NaIn3P2Te2 in P-4m2, no. 115 was studied in r²SCAN, where its density equals 4.525 g/cm³, its mean distance to the nearest neighbour equals 2.691 Å, its lattice constant a equals 4.316 Å, its lattice constant c equals 13.49 Å and its mean distance from the Na site to its 4 nearest neighbours equals 3.042 Å.

As measured, RbO4Cl (Pnma) has a density of 3.01 g/cm³. Within r²SCAN, RbO4Cl in I-42m, no. 121 is found to have a density of 2.668 g/cm³, a mean distance to the nearest neighbour of 1.694 Å, a lattice constant a of 5.633 Å, a lattice constant c of 7.253 Å and a mean distance from the Rb site to its 8 nearest neighbours of 2.977 Å.

Within r²SCAN, ordered CaBr3.5Cl0.5 in P1, no. 1 is found to have a density of 3.582 g/cm³, a mean distance to the nearest neighbour of 2.663 Å, a lattice constant a of 5.561 Å, a lattice constant b of 7.943 Å, a lattice constant c of 8.001 Å and a mean distance from Cl to its nearest neighbour of 2.271 Å.

Sr4HfGe3O12 in P-1, no. 2 was studied in GGA-PBEsol, where its density equals 6.693 g/cm³, its mean distance to the nearest neighbour equals 2.037 Å, its lattice constant a equals 5.466 Å, its lattice constant b equals 5.467 Å, its lattice constant c equals 7.794 Å and its mean distance from the Sr site to its 8 nearest neighbours equals 2.674 Å.